CHCHCO* on Ni(111) / rev-vdW-DF2 / shortest C–Ni bond length between adsorbate and surface 1.89 Å / shortest O–Ni bond length between adsorbate and surface 2.00 Å / maximum C-H bond length within the adsorbate 1.11 Å / d_max(C-C) within the adsorbate 1.44 Å / intra-adsorbate C–O bond length 1.28 Å
SiICH2CHCH2/δ-Ni2Si(100) (Ni-terminated, axes b < a < c) / rev-vdW-DF2 / shortest C–Ni bond length between adsorbate and surface 2.04 Å / shortest Si–Ni bond length between adsorbate and surface 2.25 Å / shortest Si(adsorbate)–Si(surface) bond length 2.86 Å / shortest I–Ni bond length between adsorbate and surface 2.55 Å / d_max(C-C) within the adsorbate 1.51 Å / intra-adsorbate C–Si bond length 1.93 Å